Simulation summary

We ran harmonic transition-state theory on rev-vdW-DF2 on the CCHCHCHCC* + O* → CCHCCHCC* + OH* step on the (10-15) surface of Ru (remark: this method missed its lab check on barriers; the barrier may be too low, as DFT didn't follow the whole path; the barrier may be far too high, as the path may not begin at the reactant's lowest pose) and found that its log10 of the forward rate coefficient in s⁻¹ per surface site at 200 °C, for unit coverages of the reactants is -10.2, its log10 of the forward rate coefficient in s⁻¹ per surface site at 300 °C, for unit coverages of the reactants is -6.1, its log10 of the forward rate coefficient in s⁻¹ per surface site at 400 °C, for unit coverages of the reactants is -3.1 and its 300 °C reverse rate constant per site at unit coverages, log10(k/s⁻¹) is 0.9. When the MoH$_{2}$* + H* → MoH* + H$_{2}$* step on the (110) surface of Mo is calculated with harmonic transition-state theory on RPBE//rev-vdW-DF2 (remark: only an estimate, as no saddle converged), the log10 of the forward rate coefficient in s⁻¹ per surface site at 200 °C, for unit coverages of the reactants is 1.6, the log10 of the forward rate coefficient in s⁻¹ per surface site at 300 °C, for unit coverages of the reactants is 3.8, the log10 of the forward rate coefficient in s⁻¹ per surface site at 400 °C, for unit coverages of the reactants is 5.3 and the 300 °C reverse rate constant per site at unit coverages, log10(k/s⁻¹) is 11.6. When the RhCl(CO)$_{2}$* + Si* → Rh(CO)$_{2}$* + SiCl* step on the (211) surface of Rh is calculated with harmonic transition-state theory on r2SCAN+rVV10//rev-vdW-DF2 (remark: the same calculation in rev-vdW-DF2 missed its lab check on barriers; the barrier may be too low, as DFT didn't follow the whole path; a much lower path may exist; the slab's lower magnetic state isn't used), the log10 of the forward rate coefficient in s⁻¹ per surface site at 200 °C, for unit coverages of the reactants is -6.2, the log10 of the forward rate coefficient in s⁻¹ per surface site at 300 °C, for unit coverages of the reactants is -2.9, the log10 of the forward rate coefficient in s⁻¹ per surface site at 400 °C, for unit coverages of the reactants is -0.7 and the 300 °C reverse rate constant per site at unit coverages, log10(k/s⁻¹) is -3.9.